TiTaC [C2/m]
functional: r²SCAN
bulk modulus: 209 GPa

MgAs₂Te₄ [R-3m, No. 166]
functional: r2SCAN+rVV10
bulk modulus: 36 GPa

ZnAg₃ [P4/mmm, No. 123]
functional: r²SCAN
bulk modulus: 105 GPa

Cu₃P₄O₁₄ [P-1, No. 2]
functional: r²SCAN
bulk modulus: 40 GPa

Ti3Ni4P4 [Pm]
functional: r²SCAN
bulk modulus: 177 GPa

Y6ScZn2 [C2/m]
functional: r²SCAN
bulk modulus: 48 GPa

potassium indium double tungstate [P-3m1, No. 164]
functional: r²SCAN
bulk modulus: 37 GPa

Sn₄PdMg [I4/mcm, No. 140]
functional: r²SCAN
bulk modulus: 56 GPa

CaRhCu [Imma]
functional: r²SCAN
bulk modulus: 106 GPa

TaPd2Pt8 [C2/m]
functional: r²SCAN
bulk modulus: 250 GPa

BiCoAs [P2₁/c, No. 14]
functional: r²SCAN
bulk modulus: 109 GPa

Zn₃Mg₉Ba [C2/m, No. 12]
functional: r²SCAN
bulk modulus: 41 GPa

Sr2Mn2Si2C [C2/m]
functional: r²SCAN
bulk modulus: 64 GPa

Ba₄As₂S [I-42d, No. 122]
functional: r2SCAN+rVV10
bulk modulus: 35 GPa

La₄CSe₂S [P2/m, No. 10]
functional: r2SCAN+rVV10
bulk modulus: 83 GPa

Sc4Ni2Pd [R-3m]
functional: r²SCAN
bulk modulus: 94 GPa